With PET-OMAD-S (machine-learned potential), we obtain for PdSi2Tl2 [P-3m1] (remark: without LO-TO splitting) a highest Γ-point phonon frequency of 453 cm-1.

Experimentally, FeO3Si (ferrosilite, Pbca) has a density of 3.99 g/cm³. Calculations on FeO3Si [C2/c] (non-spin-polarized) with DFT-PBEsol yield a lattice parameter a of 11.15 angstrom, a unit-cell parameter b of 8.129 angstrom, a c-axis lattice parameter of 5.406 angstrom, a D_calc of 4.090 g/cm3 and an average nearest-neighbor distance ⟨dNN⟩ of 1.681 angstrom.